* (2×1)-reconstructed Si(100) surface with each dimer capped by one OH and one H and all OH on the same side of the row, band of the Si-O stretch of OH bonded to Si (2 modes per cell) at the reacting site before the step O-H* + HfCl4 → O-HfCl3* + HCl, 1.2 nm² cell: r2SCAN+rVV10 harmonic freq. (intensity-weighted avg.) 816 1/cm, harmonic wavenumber with deuterium substituted for hydrogen 827 1/cm
* amorphous SiO2 surface with 4.1 OH groups per nm², band of the symmetric C-H stretch of CH2 bonded to C and N (mixed with the symmetric C-H stretch of CH3 bonded to N; 2 modes per cell) at the reacting site before the step O-H* + O-Hf(NEtMe)3* → (O)2Hf(NEtMe)2* + HNEtMe (earlier: Hf(NEtMe)4 binds at O-H and loses NEtMe as HNEtMe), 1.5 nm² cell: PBEsol (remark: such values missed their lab check in r2SCAN+rVV10; one small patch, and a learned potential made the glass) harmonic freq. (intensity-weighted avg.) 2866 1/cm
* alpha-Al2O3 (space group R-3c), C on O's site next to Hf on Al's site, charge +1, C1 symmetry, local vibrational mode: the only one: RPBE at r2SCAN's lattice (remark: its lab check passed, but had no case like this; may lie within the host's longitudinal optical band) ν_harm 916 1/cm
* Si3N4(0001) (β phase, clean surface), band of the C-H stretch of CH3 bonded to C (the highest in wavenumber of 3 such; one mode per cell) at the reacting site after the step Hf(NEtMe)4 → Hf(NEtMe)3* + NEtMe*, 1.5 nm² cell: rev-vdW-DF2 (remark: such values missed their lab check in r2SCAN+rVV10; the product may have lower forms) ν̃_harm 3023 1/cm
* 4H-silicon carbide (space group P6_3mc), complex formed by a Sc atom occupying a Si lattice site and H in an interstitial position (Sc_Si–H_i), 4H polytype, charge 0, Cs symmetry, local vibrational mode: the 3rd highest of 4, a bend or wag of H across its bond to C: PBEsol at r2SCAN's lattice (remark: may lie within the host's longitudinal optical band) ν_harm 954 1/cm
* monoclinic HfO2 (space group P21/c), Si on Hf's site next to interstitial H, charge +1, C1 symmetry, local vibrational mode: the 3rd highest of 6, mainly a stretch of O-Si: PBEsol at r2SCAN's lattice (remark: its lab check passed, but had no case like this) ν_harm 921 1/cm